First-principles data

La5As4O (space group I4) by r²SCAN+rVV10 -> ρ 6.13 g cm⁻³